DFT results

| compound | theory | remark | valence-band edge of the film above that of the substrate [eV] | conduction-band edge of the film above that of the substrate [eV] |
|---|---|---|---|---|
| Ia-3 La2O3(110) on P-4m2 AlInP2(112) [zincblende (110)] | r²SCAN+rVV10 with HSE06 band edges | - | -2.24 | 0.49 |
| tetragonal AgGaS<sub>2</sub>(101)/tetragonal CuInS<sub>2</sub>(101) | r²SCAN+rVV10 with HSE06 band edges | not checked against measurements | -0.54 | 0.54 |
| I-42d CuGaSe2(103) on I-42d CuInSe2(103), fit 2 | r²SCAN+rVV10 with HSE06 band edges | not checked against measurements | 0.01 | 0.63 |
| orthorhombic MgSiN<sub>2</sub>(010)/tetragonal BaWO<sub>4</sub>(101) | r²SCAN+rVV10 with HSE06 band edges | - | 2.35 | 1.73 |
| zinc-blende BeTe(110)/tetragonal AgInS<sub>2</sub>(110) | r²SCAN+rVV10 with HSE06 band edges | not checked against measurements | 0.80 | 1.73 |
| cubic ZnS(100)/tetragonal ZnSiAs<sub>2</sub>(100), fit 3 | HSE06 | not checked against measurements | -1.10 | 0.62 |
| tetragonal MnO<sub>2</sub>(110)/orthorhombic PtGeSe(010) | r²SCAN+rVV10 with HSE06 band edges | - | -1.23 | -0.35 |
| cubic Rb<sub>2</sub>Te(110)/cubic Y<sub>3</sub>Al<sub>5</sub>O<sub>12</sub>(110) | r²SCAN+rVV10 with HSE06 band edges | - | 2.43 | -1.29 |